Within HSE06 on r²SCAN geometries, As on an interstitial site at the 90° Lomer dislocation in silicon [No. 227] (Burgers vector 1/2⟨110⟩, line along ⟨110⟩, glide plane (001), core structure: 5/7 ring, one defect per 15.4 Å of line) (remark: not checked against measurements; the crystal between the cell's cores is strongly sheared) is found to have a most stable charge state (at the core, Fermi level at mid-gap) of -1 e, a most stable charge state (in the bulk, Fermi level at mid-gap) of 0.00 e, a transition level above the bulk valence band (0/-1, at the core) of 0.48 eV, a transition level above the bulk valence band (+3/0, in the bulk) of 0.36 eV and a transition level above the bulk valence band (0/-1, in the bulk) of 0.81 eV.
Within HSE06 on r²SCAN geometries, Ge_In substitutional defect at a 90° Shockley partial with In core in indium(III) phosphide [No. 216] (Burgers vector 1/6⟨112⟩, line along ⟨110⟩, glide plane (111), core structure: glide set, with the double-period reconstruction, one defect per 16.7 Å of line) (remark: not checked against measurements) is found to have a most stable charge state (at the core, Fermi level 64% of the way up the gap) of 1 e and a most stable charge state (in the bulk, Fermi level 64% of the way up the gap) of 1 e.
Within HSE06 on r²SCAN geometries, Li_i at the core of the undissociated screw dislocation in silicon carbide [No. 216] (Burgers vector 1/2⟨110⟩, line along ⟨110⟩, core structure: glide set, reconstructed with a double period, one defect per 12.3 Å of line) (remark: not checked against measurements) is found to have a most stable charge state (at the core, Fermi level at mid-gap) of 1 e, a most stable charge state (in the bulk, Fermi level at mid-gap) of 1 e, a transition level above the bulk valence band (+1/0, at the core) of 1.86 eV and a transition level above the bulk valence band (0/-1, at the core) of 2.02 eV.